First-principles data

1. Na<sub>5</sub>TeO<sub>6</sub> (space group #12): r2SCAN Te 5s projected DOS at the Fermi level (states/eV per Te atom) 0.00, Te 5p projected DOS at the Fermi level (states/eV per Te atom) 0.001, O 2p projected DOS at the Fermi level (states/eV per O atom) 1.08
2. CuFe(PO<sub>4</sub>)<sub>2</sub> (space group #1): r²SCAN+U calculated electronic band gap 0.0 eV
3. AmB<sub>4</sub>O<sub>7</sub> (space group #31): r2SCAN mean Am Bader volume 19.2 Å3, mean B Bader volume 1.2 Å3, mean O Bader volume 11.1 Å3
4. Ti<sub>5</sub>TaIr<sub>6</sub> (space group #71): r2SCAN reflectance at a wavelength of 450 nm 57 %, reflectance at a wavelength of 550 nm 57 %, reflectance at a wavelength of 633 nm 57 %, reflectance at a wavelength of 650 nm 57 %
5. CaMg<sub>9</sub>Ag<sub>2</sub> (space group #141): r2SCAN distance between the nearest magnesium and silver atoms 2.87 Å, distance between the nearest calcium and magnesium atoms 3.69 Å
6. C10H20N2O6 (space group P21/c): r²SCAN+rVV10 zz component of the N electric-field-gradient tensor in its principal axis system -3.68 ×10²¹ V/m², nitrogen electric field gradient (EFG) asymmetry parameter 0.81, N quadrupolar coupling constant C<sub>Q</sub> (absolute value) 1.82 MHz, highest zero-field quadrupole resonance frequency of the N nuclei 1.73 MHz
7. C13H8Br2O (space group Ccc2): r²SCAN+rVV10 shifted to the HSE06 gap n<sub>a</sub>(589 nm) 1.63, refractive index n<sub>b</sub> at 589 nm 2.20, c-axis refractive index at 589 nm 1.98
8. LaFeAl<sub>9</sub> (space group #194): r2SCAN net magnetic moment μ 0.0 μ_B/atom